Simulation summary

- Fe-Co-Pd-Ni compound Fe3CoPdNi in #38, (010) face, 7.4 Å thick film: r²SCAN+rVV10 (remark: doubtful: it includes the strain energy of another functional's geometry) surface energy 2.55 J/m2
- LaYSb2 (lanthanum yttrium antimonide) in #166, (11-20) face, 9.0 Å thick film: GGA-PBEsol (remark: doubtful: it includes the strain energy of another functional's geometry) surface energy 1.12 J/m2
- Ti2IrNiSi2 (titanium iridium nickel silicide) in #31, (100) face, 3.7 Å thick film: r2SCAN meta-GGA surface energy 2.47 J/m2
- V-Ir compound VIr3 in #139, (100) face, 7.6 Å thick film: optB88-vdW (remark: doubtful: it includes the strain energy of another functional's geometry) surface energy 3.48 J/m2
- Pd-Ag compound Pd3Ag in #139, (100) face, 3.9 Å thick film: r2SCAN meta-GGA surface energy 1.53 J/m2
- Sr2PdO3 (strontium palladium oxide) in #71, (010) face, 6.0 Å thick film: CHGNet 0.3.0 (machine-learned potential) surface energy 0.70 J/m2
- L12 Pt3Zn (111) surface in #221, 6.7 Å thick film: PW91 (remark: doubtful: it includes the strain energy of another functional's geometry) surface energy 1.29 J/m2
- D03 Fe3Ga (110) surface in #225, 8.0 Å thick film: r2SCAN meta-GGA (remark: doubtful: it includes the strain energy of another functional's geometry) surface energy 1.81 J/m2
- chlorargyrite (AgCl), (001) face, 16.3 Å thick film: r2SCAN meta-GGA surface energy 0.23 J/m2
- ZnGeN2 (11-20) surface in #160, 6.4 Å thick film: DFT-LDA (remark: doubtful: it includes the strain energy of another functional's geometry) surface energy 1.53 J/m2
- TaN (tantalum nitride) in #189, (10-10) face, 16.6 Å thick film: AM05 (remark: doubtful: it includes the strain energy of another functional's geometry) surface energy 3.05 J/m2
- WMoSi4 in Cmmm, (010) surface, 3.9 Å film: GGA-PBEsol surface energy 2.64 J/m2
- pseudobrookite-type MgTi2O5 (001) surface, 4.9 Å thick film: SevenNet-l3i5+D3(BJ) (machine-learned potential) surface energy 1.44 J/m2
- MgO (magnesium oxide), (001) face, 6.3 Å thick film: MACE-MPA-0 (machine-learned potential) surface energy 0.79 J/m2 [experiment: surface energy 1.2 J/m² ((001) face, extrapolated to 0 K)]
- HfO2 in P42/nmc, (100) surface, 5.4 Å film: GGA-PBE surface energy 1.72 J/m2
- ordered Cs0.6K0.4Cl (110) surface in #123, 11.5 Å thick film: PET-OMat-S (machine-learned potential) surface energy 0.13 J/m2
- FeSbAs (100) surface in #31, 4.6 Å thick film: PBEsol+U (remark: doubtful: it includes the strain energy of another functional's geometry) surface energy 1.28 J/m2
- TiP (titanium phosphide) in #194, (11-20) face, 6.9 Å thick film: DFT-LDA (remark: doubtful: it includes the strain energy of another functional's geometry) surface energy 2.07 J/m2
- Pd2SiGe in Pmc21, (010) surface, 12.3 Å film: GGA-PBEsol surface energy 1.75 J/m2
- BiSbSTe2 (010) surface in #6, 10.5 Å thick film: DFT-LDA surface energy 0.48 J/m2
- SnS2 (tin sulfide) in #227, (001) face, 5.2 Å thick film: GGA-PBE (remark: doubtful: it includes the strain energy of another functional's geometry) surface energy 0.35 J/m2
- Zn2PI (11-20) surface in #156, 6.1 Å thick film: PET-OMAD-S (machine-learned potential) surface energy 0.35 J/m2
- InSb (indium antimonide), (110) face, 11.7 Å thick film: GGA-PBE surface energy 0.37 J/m2
- CdBeSeTe (11-20) surface in #156, 10.4 Å thick film: GGA-PBE surface energy 0.21 J/m2